formula, system, theory, remark, result
Ru(0001) (clean surface), "reaction Ta(NMe2)5 → Ta(NMe2)4* + NMe2* (Ta(NMe2)5 = pentakis(dimethylamido)tantalum) at a full inhibitor layer of bis(dimethylamino)dimethylsilane (bound by SiMe2(NMe2)2 → SiC6H17N2* + ½ H2; 1.9 per nm²), A = 1.57 nm² per cell", r2SCAN+rVV10, "not checked against measurements; a product has no bond to the surface, and might desorb; the inhibitors move aside, over an unknown barrier", energy of the adsorbed products relative to the separated reactants 0.80 eV
oxygen vacancy in TiN(001)/m-HfO₂(010)/TiN(001) stack with 3.7 extra O atoms per nm², "10.0 angstrom from the electrode's outer atomic plane at interface no. 1, inside monoclinic HfO₂, bonding partners 3 Hf, 9.4×10¹³ per square centimetre", HSE06, one site in one model; includes a wider rearrangement of the stack; not checked against measurements, "defect formation energy for electrons exchanged with the electrode Fermi level, with respect to O₂ molecules 6.25 eV; E_scav of this O onto an interior N site of the electrode, that N pushed towards or into the interface (negative = favourable) 7.28 eV; energy change on transferring O from this site to a pre-existing N vacancy in the gate metal (negative if favorable) 2.45 eV; ΔE for O transfer from this site to the nearest interface (negative = exothermic) 4.10 eV"
polar orthorhombic (Pca21) HfO2 with Si on 6.25% of the cation sites, "(111) film at -1% biaxial strain, one quasi-random Hf30Si2O64 cell", LDA, not checked against measurements, a lattice parameter 5.205 angstrom; lattice constant b 4.927 angstrom; c-axis length 4.959 angstrom
gas-phase dissociation Et2S2⁻ → CH3CHSSCH2CH3⁻ + H, parent molecule: diethyl disulfide, ωB97M-V//ωB97X-D3(BJ), not checked against measurements, energy of dissociation at 0 K 2.66 eV